Simulation summary

Q: What does transition-state theory on rev-vdW-DF2//r2SCAN+rVV10 (no better than guessing on published processes) give for the initial uptake of HfCl4 after the inhibitor bis(dimethylamino)dimethylsilane (100 Pa; a layer with a one-molecule gap in each cell wherever it stays) on clean Mo(110) surface versus an a-SiO$_2$ surface with 4.1 OH groups per nm² (precursor at 10 Pa) (remark: this method missed its lab check on sticking probabilities; first steps on ideal surfaces, not a film's selectivity; one patch of a glass that a learned potential made; the slab has a lower form; this approach missed its lab check on selectivity; uptake on Mo(110) may be too high; uptake on SiO2 may be too high)?
A: The base-10 logarithm of the uptake rate on Mo(110) relative to SiO$_2$ at 150 °C is 2.3 and the base-10 logarithm of the uptake rate on Mo(110) relative to SiO$_2$ at 250 °C is 2.8.